Simulation summary

Q: What does DD-RSH-CAM give for a Li substitutional on Hf in ferroelectric orthorhombic HfO₂?
A: The minimum Li–O interatomic distance in charge state +1 is 1.92 Å, the off-center distance of the Li dopant, charge state +1 is 0.53 Å, the minimum Li–O interatomic distance in charge state 0 is 1.84 Å, the off-center distance of the Li dopant, charge state 0 is 0.57 Å, the minimum Li–O interatomic distance in charge state -1 is 1.93 Å and the off-center distance of the Li dopant, charge state -1 is 0.35 Å.